Simulation summary

- Ru2CuAl6 (C2/c): DFT (r2SCAN) distance from ruthenium to the closest atom in its first coordination shell 2.502 Å, longest Ru bond length in the first coordination shell 2.519 Å